Formula & Symmetry & Case & Method & Principal component of A(¹⁷O) with the smallest absolute value [MHz] & Oxygen-17 hyperfine interaction tensor eigenvalue with the middle absolute value [MHz] & Principal component of A(¹⁷O) with the largest absolute value [MHz] & Core-polarization contribution to the ¹⁷O isotropic hyperfine coupling constant [MHz] \\
\hline
α-Al2O3 & R-3c & Cl on O's site next to Zn on Al's site, charge +1, spin 1/2, about C1 symmetry, nucleus: O with 4 Al at 1.88 to 2.05 Å, 2.39 Å from the atom with the most spin & DFT-HSE06 & 2.31 & 2.46 & -91.2 & 26.0 \\
baddeleyite-type HfO2 & - & Hf-site Sc complexed with Li in an interstitial position, charge +1, spin 1/2, about C1 symmetry, nucleus: O with 1 Li at 2.07 Å, 2 Hf at 2.08 to 2.16 Å and 1 Sc at 2.10 Å, 2.62 Å from the atom with the most spin & DFT-HSE06 & -1.75 & -2.07 & -43.5 & 11.6 \\